Calculated properties

Formula & Case & Method & Remark & Energy difference from the monoclinic phase, E − E$_{monoclinic}$ [meV per formula unit] \\
\hline
tetragonal (P42/nmc) ZrO$_{2}$ with Si on 12.5% of the cation sites, the dopants occupying adjacent cation planes in turn, normal to the c axis of the polar phase & Zr$_{28}$Si$_{4}$O$_{64}$ supercell, zero stress & HSE06 on r²SCAN+rVV10 geometries & the same calculation in r2SCAN+rVV10 missed its lab check; the monoclinic phase is strongly distorted & -60.4 \\
antipolar orthorhombic (Pbca) Hf$_{0.5}$Zr$_{0.5}$O$_{2}$ doped with 25 cat.% Ge & stress-free, Hf$_{12}$Zr$_{12}$Ge$_{8}$O$_{64}$ SQS supercell, one configuration & GGA-PBEsol & not checked against measurements; the monoclinic phase is strongly distorted & 131.2 \\